DFT results

Within vdW-DF2, mitrofanovite Pt3Te4 (R-3m) is found to have a density of states N(E) averaged over approximately E<sub>F</sub> ± 0.4 eV of 0.434 states/eV per atom. tetragonal Ag<sub>3</sub>Cu<sub>2</sub> (P4/mmm) was studied in PET-OMat-S (machine-learned potential), where its average volume per atom equals 15 A^3/atom.